MACE-MPA-0 (machine-learned potential) gives Ni6Ag2SnPb11 [Pm] a bulk modulus of 58 GPa.
hybrid DFT (HSE06) predicts that Cs2La2TeSe3 [P3m1, No. 156] has a formation energy of -1.94 eV/atom.
DFT-PBEsol gives GdTe2 (gadolinium ditelluride) [P4/nmm, No. 129] (remark: doubtful) a density of states within about 0.2 eV of the Fermi level of 0.672 states/eV per atom.
DFT (LDA) gives bismuth iridate pyrochlore (+1.5% (111) biaxial strain) a density of states within about 0.4 eV of the Fermi level of 0.352 states/eV per atom.